rutile SnO2 ((001)-plane biaxial strain: -1%) was studied in PBE+D3(BJ), where its strain energy equals 2.277 meV atom⁻¹ and its mean in-plane stress (negative in compression) equals -2.964 GPa.

Te [Pm-3m] ((001)-plane biaxial strain: +1%) was studied in PBE (remark: doubtful), where its strain energy equals 2.062 meV atom⁻¹.